Computed values

- C36H30Te6 (P-1): MGGAC calculated band gap 1.46 eV
- Co4FePtNi12 (P-1), uniaxially strained by +2% along [100]: HSE06 calculated band gap 0.00 eV